Simulation summary

Compound; Symmetry; System; Functional; Voronoi spin population of the atom [electrons]
monoclinic HfO2; P21/c; La on Hf's site next to Nb on Hf's site, charge +2, spin 1, about C1 symmetry, nucleus: Hf with 7 O at 2.02 to 2.51 Å, 6.39 Å from the atom with the most spin; r2SCAN on HSE06 geometries; -0.012
4H-SiC; -; Sc_Si center, 4H polytype, charge 0, spin 1/2, on the quasi-cubic site of Si, about Cs symmetry, nucleus: Si with 4 C at 1.87 to 1.88 Å, 1.87 Å from the atom with the most spin, mean of 3 alike; DD-PBE0 on HSE06 geometries; 0.003